DFT results

[ωB97X-D3(BJ)] TiI4···(CH3)2NNH2 reactant complex on the gas-phase protonolysis pathway to Ti(CH3N(CH3)NH)I3 + HI, spin singlet: H–I distance (bond formed in the reaction) = 2.87 Å, MBO(H–I) for the bond formed during the reaction = 0.02
[ωB97X-D3(BJ)] first-order saddle point on the gas-phase reaction path from HfI4 + Si(OOH)(OSiH3)3 to Hf(OOSi(OSiH3)3)I3 + HI, singlet path; second reactant: a molecular model of a hydroperoxide; surface modeled: silica (remark: another of the model's groups binds in the highest saddle, which may lie too low): r(H–I) for the bond being formed = 1.72 Å, Mayer bond order (MBO) of the H–I bond being formed = 0.74